Calculated properties

low-density a-InGaZnO4 (ρ = 5.24 g/cm³), O atom (bonded to 3 In; 1.97 Å from the defect) at an O vacancy (charge +2; the missing O was bonded to 3 In and 1 Zn; nearest metals In at 2.4 Å, In at 2.6 Å, Zn at 2.8 Å, In at 3.2 Å and Zn at 3.3 Å) by LAK on r²SCAN geometries (remark: such values missed their lab check; a learned potential made the glass; includes a lasting rearrangement of the glass) -> ¹⁷O QCC (C_Q) 4.62 MHz